DFT results

interstitial fluorine in a stack of amorphous Al₂O₃ sandwiched between Ru(0001) electrodes, interface 1, 8.2 Å from the electrode's outermost plane, within the amorphous Al₂O₃, 10.5×10¹³ per cm²; HSE06 hybrid DFT (remark: one site in one model; includes a wider rearrangement of the stack; a lone defect's would differ; run without spin; only one void was searched; not checked against measurements); formation energy with EF at the electrode Fermi level, relative to F₂ molecules -4.54 eV
F substituting for O in a TiN(001)/monoclinic HfO₂(010)/TiN(001) stack carrying 3.7 extra O atoms per nm², monoclinic HfO₂ region, 4.7 Å away from the last atomic plane of the electrode at interface 1, bonded to 3×Hf, 9.4×10¹³ cm⁻²; LAK (remark: one site in one model; includes a wider rearrangement of the stack; not checked against measurements); defect formation energy for electrons exchanged with the electrode Fermi level, with respect to F₂ and O₂ molecules -0.31 eV
H on O's site in a stack of monoclinic HfO2(010) between Mo(110) electrodes, 9.7 Å from the electrode's outer plane at interface 1, in the monoclinic HfO2, at a site bonded to 3 Hf, 9.4×10¹³ per cm²; HSE06 hybrid DFT (remark: one site in one model; not checked against measurements); defect formation energy for electrons exchanged with the electrode Fermi level, with respect to H₂ and O₂ molecules 5.20 eV
Ti substituting for Al in a stack of amorphous Al₂O₃ sandwiched between TiN(001) electrodes, with 5.2 nm⁻² of excess O, in a-Al₂O₃, 9.4 Å from the outermost atomic plane of the electrode at interface 1, coordinated by 4 O, 8.6×10¹³ cm⁻²; LAK (remark: one site in one model; includes a wider rearrangement of the stack; a lone defect's would differ; not checked against measurements); formation energy at the electrode's Fermi level (against hcp Ti and fcc Al) 0.28 eV